Computed values

model structure 2 for the SiO2-on-Si(001) system, Si atom (bonded to 1 H at 1.49 Å and 3 Si at 2.36 to 2.39 Å; bonded to the added H; 2.5 Å into the Si from the interface) at a regular Si-Si bond with added 2 H (charge 0; 1.3 Å into the Si from the interface) in a stack by r2SCAN ΔSCF on HSE06 geometries (remark: atoms' shifts narrowly missed their lab check; one small model of the interface; atoms move off their sites; the named bond stays whole, and another breaks; the frozen core made Si's shifts 12% too large in test molecules) → Si 2p binding energy minus its mean over interior atoms of the silicon without the defect 0.16 eV
Ga dangling bond back-bonded to three N atoms near the interface of Si3N4 on the polar faces of Al0.25Ga0.75N, 0.6 Å into the Al0.25Ga0.75N from interface 1, the metal face, (0001), of Al0.25Ga0.75N against Si3N4, total charge 0, reaction: Ga-H + HF → Ga-F + H2 by HSE06 (remark: one path at one site in one model; the bonds that change differ from those named; the start was held apart, and is no minimum; not checked against measurements) → initial-state energy relative to the isolated neutral passivated site and gas-phase HF 2.09 eV
layered hexagonal Al0.75Sc0.25N, held flat, with Si substituted on 6.25% of cation sites and 2.08% of cation sites left vacant for charge compensation, stress-free, one quasi-random Al32Sc12Si3N48 cell by PBEsol (remark: not checked against measurements) → a 3.388 Å, lattice constant c 4.245 Å
an N vacancy near the interface of Al2O3 on GaN(0001), 0.9 Å into the GaN from interface 2, the N face, (000-1), of GaN against Al2O3, at a site bonded to 1 Al + 3 Ga by HSE06 (remark: one site in one model; not converged with the cell's size; this method missed its lab check; includes rebonding) → mass-weighted atomic displacement on charge capture or emission, ΔQ (+3/+1) 8.0 amu^½ Å